{"formula": "SiClCH3 on Cu(111)", "xc": "rev-vdW-DF2", "remark": "this method missed its lab check", "formation energy (against CH4(g), SiH4(g), HCl(g) and H2(g)) [eV]": -1.03}
{"formula": "amorphous HfO2 with 6.7×10¹⁴ OH/cm²", "case": "reaction O-H* + Hf(MeCp)2Me(OMe) → O-Hf(MeCp)2(OMe)* + CH4 (Hf(MeCp)2Me(OMe) = methoxo(methyl)bis(methylcyclopentadienyl)hafnium) at a full inhibitor layer of butylphosphonic acid (bound by BuPO3H2 + OH* → PC4H10O3* + H2O; 3.3 per nm²), less one molecule per cell,, 1.19 nm² cell", "xc": "ωB97M-V//r2SCAN+rVV10", "remark": "not checked against measurements; a product has no bond to the surface, and might desorb; a surface atom is drawn up, over an unknown barrier; one patch of a glass that a learned potential made; the separated products may be too high", "reaction energy (from the separated reactants to the separated products) [eV]": -1.96}
{"formula": "the gas-phase dissociative electron attachment e⁻ + Mo(O2CH) → Mo + O2CH⁻", "xc": "CCSD(T)//ωB97X-D3(BJ)", "remark": "not checked against measurements", "thermochemical threshold energy at 0 K [eV]": 0.23}
{"formula": "amorphous In-Ga-Zn-O (In:Ga:Zn = 1:3:2)", "case": "O atom (neighbours Ga at 1.84 Å (which has 3 O), Zn at 1.94 Å (4 O), In at 2.07 Å (5 O); 2.95 Å from the defect) at an O vacancy holding one H (charge 0; as H on metal; the missing O was bonded to 3 Ga; nearest metals Ga at 1.8 Å, Ga at 1.8 Å, Ga at 2.0 Å, Ga at 3.5 Å and Zn at 3.5 Å)", "xc": "HSE06 on r2SCAN geometries", "remark": "not checked against measurements; a learned potential made the glass; it may ionize in a larger cell; this form is never the stable one in HSE06", "isotropic ¹⁷O hyperfine coupling [MHz]": -49.9, "principal ¹⁷O hyperfine value (smallest in size) [MHz]": -41.0, "principal ¹⁷O hyperfine value (middle in size) [MHz]": -41.3, "principal ¹⁷O hyperfine value (largest in size) [MHz]": -67.2}
{"formula": "HfO2 (polar orthorhombic Pca2₁) doped with In on 18.8% of the cation sublattice and charge-balanced by vacancies on 4.69% of O sites", "case": "stress-free, one quasi-random Hf26In6O61 cell, single domain, axis 1 the long one and 3 along the polarization as counted from fluorite", "xc": "hybrid DFT (HSE06)", "remark": "not checked against measurements; the polar phase is strongly distorted; functionals disagree widely", "piezoelectric constant d33 [pm/V]": 1.2, "piezoelectric constant d33,f of a clamped film (along c) [pm/V]": 0.35}
{"formula": "cubic Mo", "sg": "Im-3m, cubic", "case": "O_i migration, under 1 bar each of H2O and H2, as if the solution stayed dilute and no compound formed", "xc": "r2SCAN + harmonic transition-state theory", "remark": "this method missed its lab check on diffusivities; in at least one functional the barrier is too small to resolve; rough, as the barrier is comparable to kT", "log10 of the permeability in atoms/(m s) (100 °C)": -8.4, "log10 of the permeability in atoms/(m s) (400 °C)": 4.3, "log10 of the permeability in atoms/(m s) (800 °C)": 10.4}
{"formula": "amorphous Si3N4 surface with 4.3 NH2 nm⁻² and 4.3 NH nm⁻²", "case": "bis(ethylcyclopentadienyl)ruthenium adsorbed on a full inhibitor layer of butanoic acid (bound by nPrCOOH + NH2* → C4H7O2* + NH3; 4.3 per nm²), less one molecule per cell,, 1.16 nm² cell", "xc": "r2SCAN+rVV10", "remark": "not checked against measurements; one patch of a glass that a learned potential made; the slab has a lower form", "molecular adsorption energy (negative if bound) [eV]": -0.79}
{"formula": "amorphous In-Ga-Zn-O (In:Ga:Zn = 3:1:1)", "case": "O atom (bonded to 3 In and 1 Ga; 3.20 Å from the defect) at interstitial H (charge -1; as a hydroxyl; nearest metals Ga at 2.3 Å, In at 2.5 Å, In at 2.5 Å, In at 2.8 Å and Ga at 2.9 Å)", "xc": "DFT (r2SCAN)", "remark": "such values missed their lab check; a learned potential made the glass; it may ionize in a larger cell; metals trap two of the electrons, and in HSE06 such forms are almost never as stable as charge +1; includes a lasting rearrangement of the glass", "quadrupole coupling C_Q of ¹⁷O [MHz]": -3.32, "field-gradient asymmetry η": 0.50}